WPd (P4/mmm)
functional: LDA (VWN)
average DOS within approximately ±0.4 eV of the Fermi level: 0.825 states/eV per atom